compound, system, method, remark, magnetic moment within the Si(OH)2's atomic spheres (at 183.05 fs) [μB], magnetic moment within the Si(OH)2's atomic spheres (at 254.7 fs) [μB], magnetic moment within the Si(OH)2's atomic spheres (at 310.47 fs) [μB]
α-quartz SiO2(0001) with 9.7 geminal silanols per nm², "recoil ejection of Si(OH)2 from the surface, single trajectory, recoil energy 17.04 eV, whole Si(OH)₂ group kicked along the outward surface normal, 2 Si–O bonds to the surface, group's Si atom 1.00 Å below the topmost atom, 1.44 nm² cell, 0 K", r2SCAN molecular dynamics, "may be off, as the trajectory didn't conserve energy well", 0.00, 0.00, 0.00